First-principles data

| formula | symmetry | case | functional | result |
|---|---|---|---|---|
| ordered Si$_{0.5}$Ge$_{0.5}$ | Iba2 | (001) in-plane biaxial strain of +1.2% | DFT (PBEsol) | longest distance from Si to its first shell of neighbours 2.448 Å; strain normal to the (001) plane -0.701 % |
| ordered Ge$_{0.25}$Si$_{0.75}$O$_2$ | C2 | (001) in-plane biaxial strain of +1.5% | DFT (PBE) | longest distance from Si to its first shell of neighbours 1.648 Å; strain normal to the (001) plane -0.045 % |
| Si$_2$N$_2$O | Cmc2$_1$ | (100) in-plane biaxial strain of +1% | DFT (PBEsol) | longest distance from Si to its first shell of neighbours 1.741 Å; strain normal to the (100) plane -0.436 % |
| Tl$_6$SiGeF$_{14}$ | Cmmm | (100) in-plane biaxial strain of -1.2% | r2SCAN meta-GGA | longest distance from Si to its first shell of neighbours 1.701 Å; strain normal to the (100) plane 1.149 % |
| CoIr$_2$NiSi$_4$ | Pm | (001) in-plane biaxial strain of -1% | DFT (PBE) | longest distance from Si to its first shell of neighbours 2.734 Å; strain normal to the (001) plane 0.897 % |
| orthorhombic tridymite (SiO$_2$) | C222$_1$ | +1% [001] uniaxial strain | DFT (PBE) | longest distance from Si to its first shell of neighbours 1.624 Å |
| Na$_2$SiO$_3$ | Cmc2$_1$ | - | DFT (PBEsol) | longest distance from Si to its first shell of neighbours 1.693 Å |
| TiSi$_2$O$_6$ | C222 | +2% [100] uniaxial strain | DFT (PBEsol) | longest distance from Si to its first shell of neighbours 1.628 Å; mean transverse strain -0.690 % |
| ordered TiSi$_{0.75}$Ge$_{0.25}$ | P2/m | +1.5% [100] uniaxial strain | DFT (PBE) | longest distance from Si to its first shell of neighbours 3.084 Å; mean transverse strain -0.370 % |
| NbV$_2$WSi$_8$ | Pmmm | under 8 GPa pressure | DFT (PBE) | longest distance from Si to its first shell of neighbours 2.749 Å; change in volume -3.967 % |
| TiNiSi$_4$ | F222 | under 5 GPa pressure | DFT (PBEsol) | longest distance from Si to its first shell of neighbours 2.649 Å; change in volume -3.151 % |
| MnP-type NiSi | Pnma | +1.2% biaxial strain in the (100) plane | DFT (PBE) | longest distance from Si to its first shell of neighbours 2.693 Å; strain normal to the (100) plane -0.870 % |